{"compound": "Cd₄Bi₂O", "space_group": "I4/mmm, tetragonal", "method": "MACE-MPA-0 (machine-learned potential)", "remark": "without LO-TO splitting", "highest zone-center phonon frequency [cm-1]": 315}
{"compound": "Ag₂HgSnS₂TeSe", "space_group": "P1, triclinic", "method": "r2SCAN meta-GGA", "volume [Å³/atom]": 27.5}
{"compound": "Mn₆InGaC₂", "space_group": "Fm-3m, cubic", "system": "-1% [001] uniaxial strain", "method": "DFT (PBEsol)", "lowest optical phonon at the zone centre (negative if imaginary) [cm⁻¹]": 115.0}
{"compound": "Mo₃W₅", "space_group": "Pmm2, orthorhombic", "system": "keeping the Nb₃W₅ lattice", "method": "DFT (PBEsol)", "phonon-limited resistivity at 300 K [μΩ cm]": 18.6}